Crystal & Space group & Functional & Volume [A^3/atom] \\
\hline
trigonal Mo$_2$N$_3$Ti & P$\bar{3}$m1, no. 164 & DFT (PBE) & 10 \\